Computed values

Crystal & Symmetry & Method & Remark & Enthalpy of mixing ΔH_mix from the I41md end members Ga2S2Se and Ga2Te2Se [meV/atom] \\
\hline
Ga4Te3SSe2 & Cm, No. 8 & PET-OMat-S (machine-learned potential) & doubtful: the cell and its end members may not have kept one structure & 4.857 \\
Ga2TeSSe & Cc & DFT-r2SCAN & doubtful: the cell and its end members may not have kept one structure & -3.751 \\
Ga4TeS3Se2 & Cm, No. 8 & DFT-HSE06 & doubtful: the cell and its end members may not have kept one structure & 4.646 \\